Calculated properties

a collision-limit estimate on r²SCAN-D4//PBE0-D3(BJ) gives the gas-phase reaction Ga(nacnac)3 → Ga(nacnac)2 + nacnac (nacnac: N,N'-dimethyl-2,4-pentanediiminato) (remark: not checked against measurements; the program warned about an electronic state) a log10 of an upper bound on the high-pressure rate constant in s⁻¹ (200 °C) of -4.4, a log10 of an upper bound on the high-pressure rate constant in s⁻¹ (300 °C) of 0.4 and a log10 of an upper bound on the high-pressure rate constant in s⁻¹ (400 °C) of 3.7.
a collision-limit estimate on ωB97M(2)//PBE0-D3(BJ) gives the gas-phase reaction NBr → N + Br (remark: not checked against measurements) a log10 of an upper bound on the high-pressure rate constant in s⁻¹ (200 °C) of -7.0, a log10 of an upper bound on the high-pressure rate constant in s⁻¹ (300 °C) of -3.2 and a log10 of an upper bound on the high-pressure rate constant in s⁻¹ (400 °C) of -0.5.
a collision-limit estimate on r²SCAN-D4//PBE0-D3(BJ) gives the gas-phase reaction [AgEt]2 → 2 AgEt (remark: not checked against measurements) a log10 of an upper bound on the high-pressure rate constant in s⁻¹ (200 °C) of 8.3, a log10 of an upper bound on the high-pressure rate constant in s⁻¹ (300 °C) of 9.9 and a log10 of an upper bound on the high-pressure rate constant in s⁻¹ (400 °C) of 11.0.
a collision-limit estimate on PBE0-D3(BJ) predicts that the gas-phase reaction Ir(MeCp)(CO)2 → Ir(CO)2 + MeCp (remark: not checked against measurements; spin-orbit coupling is treated only roughly) has a log10 of an upper bound on the high-pressure rate constant in s⁻¹ (200 °C) of -23.3, a log10 of an upper bound on the high-pressure rate constant in s⁻¹ (300 °C) of -15.8 and a log10 of an upper bound on the high-pressure rate constant in s⁻¹ (400 °C) of -10.6.
a collision-limit estimate on r²SCAN-D4//PBE0-D3(BJ) predicts that the gas-phase reaction CoCl2(NH3) → CoCl2 + NH3 (remark: not checked against measurements) has a log10 of an upper bound on the high-pressure rate constant in s⁻¹ (200 °C) of 4.3, a log10 of an upper bound on the high-pressure rate constant in s⁻¹ (300 °C) of 6.3 and a log10 of an upper bound on the high-pressure rate constant in s⁻¹ (400 °C) of 7.7.
a collision-limit estimate on PBE0-D3(BJ) gives the gas-phase reaction Ba(dmae)2 → Ba(dmae) + dmae (dmae: 2-dimethylaminoethoxo) (remark: not checked against measurements) a log10 of an upper bound on the high-pressure rate constant in s⁻¹ (200 °C) of -23.3, a log10 of an upper bound on the high-pressure rate constant in s⁻¹ (300 °C) of -15.5 and a log10 of an upper bound on the high-pressure rate constant in s⁻¹ (400 °C) of -10.0.
a collision-limit estimate on ωB97M(2)//PBE0-D3(BJ) predicts that the gas-phase reaction HfH3 → HfH2 + H (remark: not checked against measurements) has a log10 of an upper bound on the high-pressure rate constant in s⁻¹ (200 °C) of -18.9, a log10 of an upper bound on the high-pressure rate constant in s⁻¹ (300 °C) of -12.9 and a log10 of an upper bound on the high-pressure rate constant in s⁻¹ (400 °C) of -8.6.
a collision-limit estimate on ωB97M-V//PBE0-D3(BJ) gives the gas-phase reaction Fe(CO)5 → Fe(CO)4 + CO (remark: not checked against measurements; unsure, as CCSD(T) disagrees; a ground state's spin is unsure) a log10 of an upper bound on the high-pressure rate constant in s⁻¹ (200 °C) of 4.9, a log10 of an upper bound on the high-pressure rate constant in s⁻¹ (300 °C) of 7.4 and a log10 of an upper bound on the high-pressure rate constant in s⁻¹ (400 °C) of 9.2.
a collision-limit estimate on CCSD(T)//PBE0-D3(BJ) predicts that the gas-phase reaction Bi(OSiMe3)3 → Bi(OSiMe3)2 + OSiMe3 (remark: not checked against measurements) has a log10 of an upper bound on the high-pressure rate constant in s⁻¹ (200 °C) of -19.4, a log10 of an upper bound on the high-pressure rate constant in s⁻¹ (300 °C) of -12.3 and a log10 of an upper bound on the high-pressure rate constant in s⁻¹ (400 °C) of -7.4.
a collision-limit estimate on PBE0-D3(BJ) predicts that the gas-phase reaction TaFCl4 → TaCl4 + F (remark: not checked against measurements) has a log10 of an upper bound on the high-pressure rate constant in s⁻¹ (200 °C) of -38.1, a log10 of an upper bound on the high-pressure rate constant in s⁻¹ (300 °C) of -28.5 and a log10 of an upper bound on the high-pressure rate constant in s⁻¹ (400 °C) of -21.7.
a collision-limit estimate on CCSD(T)//PBE0-D3(BJ) predicts that the gas-phase reaction NiCp(allyl) → NiCp + allyl (remark: not checked against measurements; a large T1 diagnostic; the program warned about an electronic state) has a log10 of an upper bound on the high-pressure rate constant in s⁻¹ (200 °C) of -19.5, a log10 of an upper bound on the high-pressure rate constant in s⁻¹ (300 °C) of -12.6 and a log10 of an upper bound on the high-pressure rate constant in s⁻¹ (400 °C) of -7.8.
a collision-limit estimate on r²SCAN-D4//PBE0-D3(BJ) gives the gas-phase reaction Ga(SiCl3)Cl2 → GaCl2 + SiCl3 (remark: not checked against measurements) a log10 of an upper bound on the high-pressure rate constant in s⁻¹ (200 °C) of -9.3, a log10 of an upper bound on the high-pressure rate constant in s⁻¹ (300 °C) of -4.4 and a log10 of an upper bound on the high-pressure rate constant in s⁻¹ (400 °C) of -0.9.